We ran r2SCAN+rVV10 on rhombohedral ordered Mg$_{0.5}$Cd$_{0.5}$Se (R3m) (remark: without LO-TO splitting) and found that its ω$_{max}$(Γ) is 286 cm^-1.
When SnGeS2 (Pmc21) is calculated with r2SCAN+rVV10 (remark: without LO-TO splitting), the ω$_{max}$(Γ) is 320 cm^-1.